DFT results

r²SCAN+U predicts that Li2FeAuO4 (space group P2/m) has an average volume per atom of 10.5 Å³ per atom.
HSE06 hybrid DFT gives AsP7 (space group R3, No. 146) an average volume per atom of 20.8 Å³ per atom.